Calculated properties

formula; space group; system; method; remark; S (600 K, doping 1e+18 cm⁻³) [uV/K]; S (600 K, doping 1e+19 cm⁻³) [uV/K]; S (600 K, doping 1e+20 cm⁻³) [uV/K]; S (600 K, doping 1e+21 cm⁻³) [uV/K]
fluorite-type SrCl2; Fm-3m, no. 225; hole-type charge carriers; HSE06 with spin–orbit coupling; -; 753; 555; 358; 170
Bi2SiO5; C2/c, no. 15; hole-type charge carriers; HSE06 with spin–orbit coupling; The holes are so heavy that they may hop rather than move in bands, which the calculation assumes; 796; 598; 399; 200
BaAgBi; P6_3/mmc, no. 194; n-type conduction; r2SCAN with spin–orbit coupling; The undoped crystal's own electrons and holes change the coefficient by 10 μV/K or more up to 10¹⁹ per cm³ at 300 K, up to 10²⁰ at 600 K and up to 10²⁰ at 900 K, and the second set's often at heavier doping and lower temperature too. Those values hang on the overlap, and on giving electrons and holes the same relaxation time. r2SCAN can close a real gap; -50; -79; -166; -70
CaRh2Si2; I4/mmm; electrons; r2SCAN with spin–orbit coupling; The undoped crystal's own electrons and holes change the coefficient by 10 μV/K or more up to 10²¹ per cm³ at 300 K, up to 10²¹ at 600 K and up to 10²¹ at 900 K, and the second set's often at heavier doping and lower temperature too. Those values, of which some even have their sign reversed, hang on the overlap, and on giving electrons and holes the same relaxation time. HSE06 gives these bands no gap; 0; 0; 0; 0